Computed values

A Ga atom (neighbours O at 1.80, 1.84 and 1.85 Å; nearest metal Zn at 2.88 Å; 1.98 Å from the defect) with the most spin in its sphere at an O vacancy (charge +1; the missing O was bonded to 2 Ga and 1 Zn; nearest metals Ga at 1.8 Å, Ga at 2.0 Å, Zn at 2.5 Å, Zn at 3.1 Å and In at 3.3 Å) in a-InGaZnO$_{4}$ cooled at a rate of 270 × 10¹² K/s was studied in LAK on r2SCAN geometries (remark: not checked against measurements; a learned potential made the glass; the isotropic part lacks core polarization; this form is never the stable one in HSE06), where its isotropic ⁶⁹Ga hyperfine coupling equals 913 MHz, its principal ⁶⁹Ga hyperfine value (smallest in size) equals 865 MHz, its principal ⁶⁹Ga hyperfine value (middle in size) equals 866 MHz and its principal ⁶⁹Ga hyperfine value (largest in size) equals 1009 MHz.
Within transition-state theory on PBE0-D3(BJ), the gas-phase reaction AlH2Me → AlH + CH4 (remark: not checked against measurements) is found to have a log10 of the high-pressure rate constant in s⁻¹ (200 °C) of -18.7, a log10 of the high-pressure rate constant in s⁻¹ (300 °C) of -12.9 and a log10 of the high-pressure rate constant in s⁻¹ (400 °C) of -8.9.
Within rev-vdW-DF2, an ordered monolayer of the carboxylic acid C19H38O2 (R-COOH → RCOO* + H*, R = octadecyl, H* on a surface anion) on clean anatase TiO$_{2}$(101) surface (5.17 molecules per nm², 2 per cell) (remark: not checked against measurements) is found to have a reaction energy per molecule (from the uncoated surface and the gas, negative if favourable) of -2.66 eV and a reaction energy per area (from the uncoated surface and the gas, negative if favourable) of -13.8 eV/nm².
a vacuum-separated HfO$_{2}$ (010) slab containing 6 cation layers and constructed from the monoclinic structure (space group P21/c) (with 2 HCl taken up on each face per 26 Å² cell) was studied in r2SCAN+rVV10 (remark: not checked against measurements), where its effective coordination number in cation layer 1 (counted from the surface, mean of both faces) equals 6.8, its effective coordination number in cation layer 2 (counted from the surface, mean of both faces) equals 6.8 and its effective coordination number in cation layer 3 (counted from the surface, mean of both faces) equals 6.7.
Within B2GP-PLYP-D3(BJ)//ωB97X-D3(BJ), gaseous RhCl(NH2)⁺ (triplet, cation of: amidochlororhodium) is found to have an electronic energy of the quintet relative to the triplet of 0.39 eV.
Within PBE0-D3(BJ), the gas-phase reaction SbH2(OMe) → SbH + MeOH (remark: not checked against measurements) is found to have a reaction enthalpy at 298 K of 92.8 kJ/mol and a reaction entropy at 298 K and 1 bar of 141 J/(mol K).
Within r2SCAN, an O atom (neighbours Zn at 1.98 Å (which has 4 O), Zn at 2.00 Å (4 O), In at 2.17 Å (6 O), In at 2.22 Å (6 O); 4.87 Å from the defect) at interstitial H (charge 0; as H on metal; nearest metals Zn at 1.7 Å, Zn at 2.0 Å, Ga at 2.6 Å, Ga at 3.3 Å and In at 3.3 Å) in a-In–Ga–Zn–O with cation ratio In:Ga:Zn = 1:1:2 (remark: a learned potential made the glass; the structure isn't a minimum in HSE06; this form is never the stable one in HSE06) is found to have a net s spin on the atom (in its PAW sphere) of 0.001 electrons and a net p spin on the atom (in its PAW sphere) of 0.054 electrons.
Within ωB97X-D3(BJ), gaseous InMe(OH)2⁺ (doublet, cation of: dihydroxo(methyl)indium) is found to have a zero-point energy of 1.681 eV.
Interstitial O next to interstitial O in beta-Si3N4 [P63/m] (charge -2, C1 symmetry, atom: the defect's O with the longer distance to its nearest Si, with 3 Si as neighbours) was studied in r2SCAN (remark: the defect has a further local mode, which wasn't calculated), where its on-site force constant (stiffest axis, with all other atoms held) equals 51.0 eV/Å², its on-site force constant (middle axis, with all other atoms held) equals 19.6 eV/Å² and its on-site force constant (softest axis, with all other atoms held) equals 14.2 eV/Å².
Within scalar-relativistic LDA, the La + Hf system (two neutral atoms in free space) (lowest electronic state found, spin-unrestricted) (remark: unlike r2SCAN's) is found to have a net number of unpaired spins (0.7 Å apart) of 3.
B2 osmium monosilicide was studied in LAK (remark: not checked against measurements), where its ballistic conductance per area (across the (001) plane) equals 0.430 ×10¹⁵ S/m², its ballistic conductance per area (across the (110) plane) equals 0.454 ×10¹⁵ S/m², its ballistic conductance per area (across the (111) plane) equals 0.466 ×10¹⁵ S/m² and its ballistic conductance per area (mean over all planes) equals 0.452 ×10¹⁵ S/m².
Within HSE06 on r2SCAN geometries, a Zn atom (bonded to 4 O; 3.23 Å from the defect) at interstitial H (charge +1; as a hydroxyl; nearest metals In at 2.5 Å, In at 2.6 Å, In at 2.9 Å, In at 3.2 Å and Zn at 3.2 Å) in amorphous ternary oxide containing indium and zinc in a mole ratio of 1 to 1 (remark: such values missed their lab check; a learned potential made the glass; includes a lasting rearrangement of the glass) is found to have a quadrupole coupling C_Q of ⁶⁷Zn of -15.2 MHz.
Within PBEsol, polar orthorhombic (Pca21) HfO$_{2}$ with Y on 6.25% of the cation sites and compensating vacancies on 1.56% of the O sites ((111) film at +3% biaxial strain, one quasi-random Hf30Y2O63 cell, single domain, axis 1 the long one and 3 along the polarization as counted from fluorite) (remark: not checked against measurements) is found to have an elastic constant C11 of 200 GPa, an elastic constant C22 of 334 GPa, an elastic constant C33 of 340 GPa, an elastic constant C23 of 89 GPa, an elastic constant C13 of 39 GPa and an elastic constant C12 of 57 GPa.
The reaction Si-O + H2 → Si-H + H-O of one molecule with one Si-O bond in amorphous HfSiO4 (at one 1.61 Å bond picked as typical, with the attacked Si bonded to 4 O, and the leaving O to 2 Si at an angle of 136° to the bond) was studied in r2SCAN+rVV10 (remark: a learned potential made the glass; other bonds change too; the attacked bond doesn't fully break), where its zero-point correction to the reaction energy (from the free gas and the empty glass) equals 0.25 eV.
Al(Me-amd)(C$_{2}$H$_{5}$)$_{2}$* → Al(Me-amd)(C$_{2}$H$_{5}$)* + C$_{2}$H$_{5}$* on the Al/Ir-terminated IrAl(110) surface (Me-amd: N,N'-dimethylacetamidinate) was studied in harmonic transition-state theory on optB88-vdW//rev-vdW-DF2 (remark: the same calculation in rev-vdW-DF2 missed its lab check on barriers), where its log10 of the forward rate constant in s⁻¹ (200 °C) equals 13.0, its log10 of the forward rate constant in s⁻¹ (300 °C) equals 13.1, its log10 of the forward rate constant in s⁻¹ (400 °C) equals 13.1, its log10 of the backward rate constant in s⁻¹ (300 °C, per site at unit coverages) equals 9.2 and its log10 of the reaction probability per collision from the gas (300 °C) equals 0.0.
the gas-phase reaction CoCp(CO)(OH2) → CoCp(CO) + H2O was studied in a collision-limit estimate on PBE0-D3(BJ) (remark: not checked against measurements; a ground state's spin is unsure; at the collision or kT/h limit), where its log10 of an upper bound on the high-pressure rate constant in s⁻¹ (200 °C) equals 13.0.
normal Zn-O bond near the interface of a-HfO$_{2}$ on a-InGa$_{3}$Zn$_{2}$O$_{8}$ (0.2 Å into the amorphous InGa3Zn2O8 from interface 2, total charge 0, reaction: Zn-O + H2 → Zn-H + H-O) was studied in HSE06 (remark: one path at one site in one model; not checked against measurements), where its forward barrier equals 0.12 eV, its reverse barrier equals 0.83 eV and its reaction energy (final less initial state) equals -0.70 eV.
A magnesium substitutional on titanium ($\mathrm{Mg_{Ti}}$) in antiferrodistortive strontium titanate (charge -1, spin 1/2, about C1 symmetry, nucleus: Sr with 12 O at 2.61 to 2.92 Å, 2.61 Å from the atom with the most spin) was studied in HSE06 (remark: this charge is never the stable one; some of the distortion may be the host's own; the isotropic part lacks core polarization), where its principal ⁸⁷Sr hyperfine value (smallest in size) equals 4.24 MHz, its principal ⁸⁷Sr hyperfine value (middle in size) equals 5.00 MHz and its principal ⁸⁷Sr hyperfine value (largest in size) equals 5.48 MHz.
Within scalar-relativistic ωB97M-V, the H + P system (two neutral atoms in free space) (lowest electronic state found, relative to the separate atoms) (remark: not checked against measurements) is found to have an interaction energy (0.05 Å apart) of 3137.1 eV, an interaction energy (0.07 Å apart) of 2019.7 eV, an interaction energy (0.1 Å apart) of 1217.4 eV, an interaction energy (0.125 Å apart) of 861.5 eV, an interaction energy (0.15 Å apart) of 636.8 eV and an interaction energy (0.2 Å apart) of 382.2 eV.
Within ωB97M-V//ωB97X-D3(BJ), gaseous RuS (name: ruthenium monosulfide) is found to have a change in the anion's energy on relaxing from the neutral's geometry of -0.02 eV.
The fluorine–phosphorus complex ($\mathrm{F_{O}}$–$\mathrm{P_{Si}}$) in alpha-quartz silica (charge -2) was studied in r2SCAN (remark: such values missed their lab check; the frozen core may make Si's shifts 10 to 20% too large), where its initial-state Si 2p binding-energy shift from the perfect crystal (one atom 2.6 Å from the defect's centre) equals -1.91 eV, its initial-state Si 2p binding-energy shift from the perfect crystal (one atom 3.1 Å from the defect's centre) equals -2.06 eV and its initial-state Si 2p binding-energy shift from the perfect crystal (one atom 4.1 Å from the defect's centre) equals -1.70 eV.
Within rev-vdW-DF2, the reaction SiIN(C(CH3)(NCH3))(CH3)* → Me-amd* + SiI* on Ni-terminated δ-Ni2Si(100) (axes b < a < c) (Me-amd: N,N'-dimethylacetamidinate) (remark: this method missed its lab check; an adsorbate has partly split) is found to have an activation barrier from the adsorbed reactant of 0.73 eV.
Within RPBE//r2SCAN+rVV10, the reaction SiCl2(g) + Cl* → SiCl3* (insertion in a surface bond) at a surface Si atom on strained Si(001)-2x1:Cl (−1.5% in-plane, negative for compression) (2.29 nm² cell) (remark: not checked against measurements) is found to have an adsorption energy before reaction (negative if bound) of 0.16 eV and a reaction energy (from the separated reactants to the product) of -0.14 eV.
Within r2SCAN + Boltzmann transport with a constant mean free path, Zr5CSb3 [P63/mcm] (r2SCAN structure) (remark: this method missed its lab check) is found to have an apparent carrier density from the size of the mean Hall coefficient at 295 K of 0.883 ×10²² cm⁻³ and a Hall mobility at 295 K per nm of mean free path of 2.75 cm²/(V s).